## In3P2As (space group P3m1)
SCAN results
computed widest gap near the Fermi level: 0.466 eV
computed gap between filled and empty levels: 0.466 eV

## PtPdSi2 (space group P21/m), (001) surface, 12.1 Å film
DFT (r2SCAN) results
computed band gap: 0.00 eV

## HfTiIr2Si4 (space group Pm), Zn substituting for Si (site 4 of 4), under +2% of biaxial strain in the (001) plane (on the ordered crystal's own axes), 25% Zn
optB88-vdW results
density of states within about 0.4 eV of the Fermi level: 0.404 states/eV per atom

## Al3CoRu2(100) (space group Cmmm), 8.3 Å thick film
DFT (PBEsol) results
computed band gap: 0.00 eV

## Pd2Si (space group P31m), neutral Si vacancy (site 1 of 2), 27-atom cell, Pd-rich
PET-OMat-S (machine-learned potential) results
formation energy: 0.02 eV

## In6P4SbAs (space group C222)
DFT (r2SCAN) results
computed widest gap near the Fermi level: 0.469 eV
computed gap between filled and empty levels: 0.469 eV

## ZrS2 (space group P21/c), (001) surface, 6.2 Å film
DFT (PBE) results
remark: doubtful: it includes the strain energy of another functional's geometry
surface energy: 0.58 J/m2

## Sn3CuAu2(10-10) (space group P-3m1), 7.4 Å thick film
DFT (PBE) results
work function: 4.19 eV